Computed values

## SrCaHgGe [P4/nmm], (201) surface
DFT (r2SCAN) results
surface energy: 0.67 J/m²